| Formula | Case | Functional | Remark | ⁶⁷Zn quadrupole coupling constant (C_Q) [MHz] | Electric field gradient asymmetry parameter |
|---|---|---|---|---|---|
| amorphous phase of InGaZnO4 (3 K/ps quench) | Zn atom (neighbours O at 1.92, 1.99, 2.01 and 2.25 Å; nearest metal Zn at 3.04 Å; 3.04 Å from the defect) at an O vacancy (charge +2; the missing O was bonded to 1 In, 1 Ga and 2 Zn; nearest metals Zn at 1.8 Å, Zn at 1.8 Å, Ga at 2.7 Å, In at 3.0 Å and Zn at 3.0 Å) | LAK on r2SCAN geometries | such values missed their lab check; a learned potential made the glass; includes a lasting rearrangement of the glass | 31.0 | 0.72 |